DFT results

At the LAK level, monoclinic VTi3Si2Ge2 [Pm] (-2.4% biaxial strain in the (010) plane) shows a density of states within about 0.2 eV of the Fermi level of 0.460 states/eV per atom.